DFT results

| Crystal | Method | Remark | Result |
|---|---|---|---|
| δ-NbN(100) on a PbCl₂(001) substrate, lattice match 3 | r²SCAN+rVV10 | this method failed a lab check: work of separation | separation work 0.724 J/m2 |
| MgB₂(101̄1) on a Cu(111) substrate | r²SCAN+rVV10 | - | separation work 2.94 J/m2; shortest film–substrate distance 2.12 Å; contact potential -1.38 eV |
| δ-NbN(100) on a SiC(110) [F4̄3m] substrate, lattice match 2 | r²SCAN+rVV10 | this method failed a lab check: work of separation | separation work 2.48 J/m2 |
| Ca₂PI(101̄4) on a Ge(100) substrate | r²SCAN+rVV10 | - | separation work 0.967 J/m2; shortest film–substrate distance 2.43 Å; interface dipole Δ -1.34 eV |
| Fm-3m Cu(111) on P63/mmc SrCuAs(0001) | r²SCAN+rVV10 | this method failed a lab check: work of separation | separation work 1.17 J/m2 |
| Au(110) on a CaMg₂N₂(101̄1) substrate, lattice match 3 | r²SCAN+rVV10 | this method failed a lab check: work of separation | separation work 1.53 J/m2 |
| C2/c Ta2O5(100) on 4H SiC(11-20) | r²SCAN+rVV10 | - | separation work 2.23 J/m2; shortest film–substrate distance 1.71 Å; interface dipole Δ 0.134 eV |
| Fd-3m YNi2(100) on P63/mmc Mg(0001) | r²SCAN+rVV10 | - | separation work 2.12 J/m2; shortest film–substrate distance 2.42 Å; contact potential 0.144 eV |
| FeAs₂(101) on a Ge(110) substrate | r²SCAN+rVV10 | - | separation work 2.00 J/m2; shortest film–substrate distance 2.41 Å; interface dipole Δ 0.0672 eV |
| scheelite-structured SrMoO₄(112) with an In(101) overlayer | r²SCAN+rVV10 | this method failed a lab check: a work of adhesion's change between two substrates | ideal work of separation (W_sep) 0.470 J/m2; work of adhesion (capped at twice the metal surface energy) 0.467 J/m2; Young contact angle θY 95.5 degrees |
| trigonal La₂O₃(0001) on a RbErS₂(0001) substrate | r²SCAN+rVV10 | - | separation work 0.208 J/m2; shortest film–substrate distance 3.48 Å; interface dipole Δ 0.252 eV |
| LiPd(101̄1) on a CuGaS₂(110) substrate | r²SCAN+rVV10 | this method failed a lab check: work of separation | separation work 1.62 J/m2 |
| CaCrO₄(100) on a CuAlTe₂(103) substrate | r²SCAN+rVV10 | - | separation work 0.428 J/m2; shortest film–substrate distance 1.77 Å; interface dipole Δ 0.196 eV |
| TaRuSb(110) on a Gd₂Ti₂O₇(110) substrate | r²SCAN+rVV10 | - | separation work 1.19 J/m2; shortest film–substrate distance 1.96 Å; interface dipole Δ 1.51 eV |
| AlP(111)B on a hexagonal ZnS(0001)A [4H polytype] substrate, lattice match 2 | r²SCAN+rVV10 | - | separation work 2.77 J/m2; shortest film–substrate distance 2.34 Å; interface dipole Δ 0.313 eV |
| cubic GaN(110) on a CaF₂(110) substrate | r²SCAN+rVV10 | - | separation work 0.865 J/m2; shortest film–substrate distance 1.87 Å; interface dipole Δ 1.64 eV |
| Im-3m Li(110) on Fm-3m HfN(100), fit 2 | r²SCAN+rVV10 | - | separation work 1.57 J/m2; shortest film–substrate distance 1.98 Å; contact potential 1.12 eV |
| Ta(110) on a CdAs₂O₆(101̄2) substrate | r²SCAN+rVV10 | this method failed a lab check: work of separation | separation work 4.80 J/m2 |
| AgScO₂(0001) on a SiS₂(100) substrate | r²SCAN+rVV10 | - | separation work 0.518 J/m2; shortest film–substrate distance 2.37 Å; interface dipole Δ 0.334 eV |
| Al(110) on a Ba₂BiSbO₆(112̄0) substrate | r²SCAN+rVV10 | this method failed a lab check: work of separation | separation work 1.74 J/m2 |
| BaAg₂(011) on an Y₂SiO₅(101̄) substrate | r²SCAN+rVV10 | this method failed a lab check: work of separation | separation work 0.797 J/m2 |
| BaBiO₃(101̄) on an InAs(110) substrate | r²SCAN+rVV10 | - | separation work 1.38 J/m2; shortest film–substrate distance 1.80 Å; interface dipole Δ -0.391 eV |
| Pnma CaMnO3(010) on Ibam Ba2ZnBi2(010) | r²SCAN+rVV10 | - | separation work 1.75 J/m2; shortest film–substrate distance 2.49 Å; interface dipole Δ 3.40 eV |
| P-3m1 MgCl2(0001) on R-3m RbNdO2(0001) | r²SCAN+rVV10 | - | separation work 0.147 J/m2; shortest film–substrate distance 3.61 Å; interface dipole Δ 0.135 eV |